First-principles data

| formula | case | functional | remark | infrared intensity per cell for polarization perpendicular to the surface [km/mol] |
|---|---|---|---|---|
| (101) surface of α-cristobalite SiO<sub>2</sub> with 4.9 Q³ silanols/nm² | band of the bend of OH bonded to Si (mixed with the Si-O stretch of OH bonded to Si; motion of the slab's own bonds; the higher in wavenumber of 2 such; one mode per cell) at the reacting site before the step O-SiMe3* + [AlMe2(OiPr)]2 → O-Al2Me3(OiPr)2* + SiMe4 (earlier: SiMe3(NMe2) binds at O-H and loses NMe2 as HNMe2), lateral cell size 1.6 nm² | PBEsol | not checked against measurements | 12 |